Ta2Se3 (P21/m): calculated and measured properties

Density
- calculated, r²SCAN: 9.778 g/cm³
- calculated, PBEsol: 10.26 g/cm³
- calculated, r²SCAN+rVV10: 9.98 g/cm³
- experiment: 10.04 g/cm³ (Mo2S3 type, X-ray density, X-ray diffraction)